Crystal	System	Functional	Remark	Mean energy of formation per adsorbate from H2O(g) and H2(g) at 0.8 per nm² [eV]	Mean energy of formation per adsorbate from H2O(g) and H2(g) at 4.1 per nm² [eV]	Mean energy of formation per adsorbate from H2O(g) and H2(g) at 5.8 per nm² [eV]	Mean energy of formation per adsorbate from H2O(g) and H2(g) at 9.9 per nm² [eV]
an adlayer of OH on Al-terminated Ni2Al3(10-11)	1.21 nm² cell	RPBE//rev-vdW-DF2	not checked against measurements	-1.53	-1.34	-1.30	-1.23